First-principles data

single W adatom on Cu(100) with Ru in a quarter of its top layer
functional: PBEsol
remark: a lower site may have been missed; the adatom is metastable, as it's lower once it enters or rearranges the surface; the added element's arrangement is assumed
shortest distance to an Ru atom at the most stable adsorption site: 2.15 Å
height above the topmost atom of the clean surface at the most stable adsorption site: 1.52 Å
q_Bader at the most stable adsorption site: 0.44 e
magnitude of the Hirshfeld atomic spin population N↑ − N↓ of the adatom at the minimum-energy site: 0.00 Bohr magnetons

lone tungsten adatom on a pseudomorphic Ru monolayer film on Ir(111)
functional: r2SCAN+rVV10
remark: the program warned about an electronic state; the added element's arrangement is assumed
shortest interatomic distance to Ru at the top of the lowest hopping barrier: 2.25 Å
height h at the TS of the most favorable hop, above the top atom of the clean surface: 1.68 Å
net atomic charge from Bader analysis at the saddle of the easiest hop: 0.50 e
size of the adatom's Hirshfeld spin moment at the activated state of the easiest hop: 0.00 Bohr magnetons